According to r2SCAN+SOC, a tungsten atom occupying a tantalum lattice site (WTa) in Ta$_2$Nb$_4$Si$_5$ in #15 (1 in 8) has a density of states within about 0.4 eV of the Fermi energy of 0.485 states/eV per atom.
At the PBEsol level, a neutral platinum monovacancy (VPt) (11-fold site) in Pt$_5$SnP in #123 (28-atom cell) shows a density of states within about 0.4 eV of the Fermi energy of 0.369 states/eV per atom.
At the PBEsol level, Rb$_2$CoSe$_2$ in #72 (remark: not the ground state) shows a density of states within about 0.4 eV of the Fermi energy of 0.656 states/eV per atom, a spin polarisation of the electronic states near the Fermi level of -76.70 % and a maximum local spin moment of 2.182 μ_B.
At the r2SCAN level, a neutral nitrogen monovacancy (VN) (next to 2 Al and 2 Ga) in Ga$_3$AlN$_2$As$_2$ in #6 (32-atom cell) shows a density of states within about 0.4 eV of the Fermi energy of 0.144 states/eV per atom.